DFT results

A two-dimensional structure of In₂HfSe₃ (space group P2₁/m, monoclinic) (2-layer) was studied in HSE06, where its ionization potential equals 4.20 eV.
The (112̄0) face of BaAgBi (space group P6₃/mmc, hexagonal) (4.9 Å thick film) was studied in PBEsol, where its ionization potential equals 3.67 eV.
Within LDA, a sheet of HfSnS4 (space group P21/m) (1 layer) is found to have an ionization potential of 6.74 eV.
Within r2SCAN, the (100) face of Zn₂GaPN₄ (space group I4̄, tetragonal) (11.1 Å thick film) is found to have an ionization potential of 6.33 eV.
Within PBEsol, the (001) face of HfFeGe (space group P4/nmm, tetragonal) (6.2 Å thick film) is found to have an ionization potential of 3.47 eV.
Within LDA, the (100) face of Zr₂N₂O (space group I4/mmm, tetragonal) (8.0 Å thick film) is found to have an ionization potential of 5.06 eV.
A sheet of ZrSSe (space group P2/m) (4 layers) was studied in HISS, where its ionization potential equals 6.81 eV.
Within r2SCAN+D3(BJ), a two-dimensional structure of GaAlSeS (space group P3m1, trigonal) (4-layer) (remark: doubtful) is found to have an ionization potential of 3.90 eV.
The (100) face of K₅H₄F (space group Immm, orthorhombic) (3.9 Å thick film) was studied in PBEsol, where its ionization potential equals 3.47 eV.
The (112̄0) face of RbLi₂BiCl₆ (space group R3̄, rhombohedral) (6.6 Å thick film) was studied in BLYP+D3(BJ) (remark: doubtful: the cells may differ in a second way, such as a distortion that only some of them made, so their differences needn't come from the stated change), where its ionization potential equals 6.67 eV.
Within r2SCAN+D3(BJ), the (112̄0) face of Cd₄HgS₄Se (space group R3m, rhombohedral) (8.3 Å thick film) is found to have an ionization potential of 6.07 eV.
Within HISS, a thin (010)-oriented layer of Tl₄InI₅ (roughly 10 angstroms thick) is found to have an ionization potential of 5.41 eV.
The (001) surface of RhAg2F8 (space group C2/m) (8.7 Å film) was studied in HSE06 (remark: doubtful), where its ionization potential equals 8.49 eV.
Within PBEsol, the (010) surface of Cs2AgCuO4 (space group Amm2) (10.4 Å film) is found to have an ionization potential of 3.63 eV.
Within LDA, the (100) face of silver thioarsenate (Ag₃AsS₄) (space group Pmn2₁, orthorhombic) (3.9 Å thick film) is found to have an ionization potential of 5.67 eV.
Within LDA, a two-dimensional structure of YFBr₂ (space group P6₃/mmc, hexagonal) (2-layer) is found to have an ionization potential of 7.64 eV.